DFT results

[PBEsol on rescaled r2SCAN geometries] TiN (Fm-3m), cleavage through a sheet of Mn on Ti sites in the (100) plane, 2.79 Mn per nm² or 1 per 4 primitive cells of the plane, neutral cell, cut between atomic planes 2.12 Å apart, with Ti and N outermost on both sides (remark: not checked against measurements): relaxed ΔW_sep per Mn atom (bulk-to-surface E_seg, negative if embrittling) = -0.37 eV, change in relaxed work of separation ΔW_sep/W_sep,0 relative to the pure crystal = -5.7 %, relaxed cleavage energy (sum over both faces) = 2.81 J/m^2
[transition-state theory on HSE06-D3(BJ) on r2SCAN+rVV10 geometries] single O atom on a freestanding 1H-WSe₂ monolayer with one Se vacancy in the top surface (remark: not checked against measurements; a lower site may be missing; the highest hop lies on one face, not in the crossing; rough, by a factor of ten or more; no tunnelling): log10 of the barrier-crossing rate through the sheet in s⁻¹, guest landed from above, 25 °C = -98.1, log10 of the barrier-crossing rate through the sheet in s⁻¹, guest landed from above, 400 °C = -35.8
[HSE06 ΔSCF on r2SCAN+rVV10 geometries] hydroxylated (1̄11) face of monoclinic-phase HfO₂ bearing 2.3 terminal and 2.3 bridging OH groups per square nanometer, F atom (bonded to Hf of the surface) of intact adsorbed SF4, coverage = 0.76/nm2 (remark: not checked against measurements; partly dissociated, with a bond stretched by over 18%; at best metastable, as a reacted form is lower): ΔBE(F 1s) vs. F bonded to S at 1.66 Å in SF₄(g) = -3.39 eV
[PBEsol] o-Hf₀.₅Zr₀.₅O₂ (Pca2₁, polar) with 1.56% of O sites vacant and uncompensated, (111) film with εxx = εyy = +2% in the film plane, one Hf₁₆Zr₁₆O₆₃ SQS supercell, homogeneous reversal via space group Pbcm, O atoms traversing the cation planes (remark: the same calculation in r2SCAN+rVV10 missed its lab check; real films switch at far lower fields): ideal coercive field from the steepest point of the switching energy profile, forward = 16.0 MV/cm, intrinsic coercive field for backward switching, from the steepest slope of the energy path = 16.7 MV/cm
[HSE06] S-decorated O vacancy near the interface of amorphous HfO₂ on amorphous In₂O₃, at a depth of 0.0 Å in amorphous HfO₂ from interface 1 (remark: one site in one model; a lower state of another sort isn't counted; a lower structure may be missing; the defect moves or rebonds away from this site; includes a wider rearrangement of the stack; an unsure charge correction; its depth differs with its charge; not checked against measurements): passivation reaction energy with bulk orthorhombic S₈ as atom reservoir (exothermic if negative), Fermi level at midgap of amorphous In₂O₃ = -2.44 eV, energy of the passivation reaction with H₂S that releases H₂ (negative = exothermic), EF at midgap of amorphous In₂O₃ = -2.02 eV
[r2SCAN] HfC (Fm3̄m, #225), decohesion between adjacent (111) planes (remark: this method missed its lab check; r2SCAN probably overstates the clean faces' magnetism; may depend on the slab's thickness; leaves out plastic flow and lattice trapping): Griffith fracture toughness K_Ic = 1.80 MPa m^0.5
[PBEsol ΔSCF on HSE06 geometries] a-ZrO₂-coated a-Al₂O₃, Zr atom (bonded to 5 O at 2.05 to 2.14 Å; 2.5 Å from the defect's centre; 0.9 Å into the amorphous ZrO2 from the interface) at an O vacancy (charge -1; spin moment 1 μB; 1.9 Å into the amorphous ZrO2 from the interface) in a stack (remark: atoms' shifts narrowly missed their lab check; one small model of the interface; includes a move of the unpaired electrons, which photoemission may not show): final-state (screening) contribution to the Zr 3d binding energy shift relative to the same atom in the defect-free structure = -0.88 eV
[PBEsol] GaN(10-10), with one NH2 on each top Ga and one H on each top N, band of the bend of NH bonded to three Ga (the lower in wavenumber of 2 such; one mode per cell) at the reacting site before the step N-H* + SiMe3(NMe2) → N-SiMe3* + HNMe2, 1.0 nm² cell (remark: not checked against measurements; rough, from few k-points): absolute IR intensity A per cell (E ∥ surface, both directions summed) = 260 km/mol
[r2SCAN+rVV10] a shorted capacitor of wurtzite AlN (0001) between RhAl(110) electrodes, 8 cation planes thick, CsCl-type RhAl strained to fit the film, abrupt single-domain model, polarized from bottom to top, with one N moved from the film's outermost layer into the electrode at the top interface, one per 83 Å², neutral cell, planes counted from the interface that the polarization points away from (remark: not checked against measurements; the electrode is strained by up to 6.4%): average cation charge from Bader analysis in cation layer 7 = 2.34 e, average cation charge from Bader analysis in cation layer 8 = 2.13 e
[PBE0-D3(BJ) on r2SCAN+rVV10 geometries] amorphous ZrSiO4, reaction Si-O + H2 → Si-H + H-O of one molecule with one Si-O bond, lowest found in a search over such bonds (remark: barely checked against measurements; a learned potential made the glass; probably about 0.2 eV too low, to judge by coupled cluster on molecules; the search is unsure in glasses with a metal; the attacked bond doesn't fully break): energy of the transition state with respect to the separated reactants (free molecule and glass) = 1.28 eV
[r2SCAN] Mg impurity at the Σ9 (114)[11̄0] symmetric tilt grain boundary in face-centered cubic Ir, 1.25 nm² per solute atom (remark: this method missed its lab check): segregation energy at the most stable site, relative to a substitutional site in bulk Ir (negative = favorable segregation) = -0.73 eV
[transition-state theory with Eckart tunneling on r2SCAN-D4//ωB97X-D3(BJ)] gas-phase protolysis WH2Cp2 + PH3 → WH2(PH2)Cp + CpH (remark: the same calculation in ωB97M-V missed its lab check on rates): log10 rate constant (cm3 molecule-1 s-1, 100 °C, high-P limit) = -39.3, log10 rate constant (cm3 molecule-1 s-1, 200 °C, high-P limit) = -32.7, log10 rate constant (cm3 molecule-1 s-1, 300 °C, high-P limit) = -29.1, log10 rate constant (cm3 molecule-1 s-1, 400 °C, high-P limit) = -26.7